Computed values

Crystal & Symmetry & System & Theory & Remark & Surface energy per unit area [J m-2] & expt. \\
\hline
titania(B) & C2/m & (100) slab, 5.9 Å thick film & rev-vdW-DF2 & doubtful: it includes the strain energy of another functional's geometry & 0.58 & TiO2 (rutile, P42/mnm): mean surface energy = 2.2 J/m² (calorimetry) \\
Ga2PAs & P3m1 & (11-20) surface, 7.8 Å film & PBEsol+D3(BJ) & doubtful: it includes the strain energy of another functional's geometry & 0.97 & - \\
YSc2In2N5 & C2/m & (100) surface, 19.0 Å film & DFT-PBE & - & 2.00 & - \\
full-Heusler AlMn$_{2}$V (110) surface & - & 4.1 Å thick film & DFT-r2SCAN & doubtful & 2.02 & - \\
InScN$_{2}$ (010) surface & Pmmn & 9.2 Å thick film & DFT-r2SCAN & - & 1.10 & - \\
Sn$_{4}$Cu (110) surface & Ccce & 11.1 Å thick film & DFT-PBEsol & - & 0.57 & - \\
PtNiSi & I-4m2 & (100) surface, 3.9 Å film & SevenNet-0 (machine-learned potential) & - & 1.42 & - \\
CoRh (11$\bar{2}$0) surface & P$\bar{6}$m2 & 5.3 Å thick film & DFT-PBE & - & 2.30 & - \\